At the r²SCAN + defect scattering theory level, an added Hf atom in AlHf in Cmcm (kick-out configuration on an Al site) (remark: not checked against measurements; less reliable, as a host atom has left its site; may depend on the cell's size) shows a direction-averaged residual resistivity per atomic percent in the dilute limit of 51.8 μΩ cm per at.%, a Δρ_0,a/c in the dilute limit of 22.3 μΩ cm per at.%, a specific residual resistivity along the b axis (dilute limit) of 70.7 μΩ cm per at.% and a Δρ_0,c per at.% in the dilute limit of 62.4 μΩ cm per at.%. At the LAK + defect scattering theory level, N at a vacancy of Pt near Pt on Al's site in Al₂Pt in Fm-3m (remark: not checked against measurements) shows a residual resistivity increase per at.% of defects, dilute limit of 18.1 μΩ cm per at.%. At the RPBE + defect scattering theory level, the complex formed by an aluminum monovacancy and the nitrogen interstitial in Al₃Y in P6₃/mmc (in a hole beside the vacant site) (remark: not checked against measurements) shows a direction-averaged residual resistivity per atomic percent in the dilute limit of 61.8 μΩ cm per at.%. According to PBEsol + defect scattering theory, interstitial H next to a vacancy of Ti in Al3Ti in I4/mmm (D022 structure) (remark: not checked against measurements) has a direction-averaged residual resistivity per atomic percent in the dilute limit of 39.8 μΩ cm per at.%.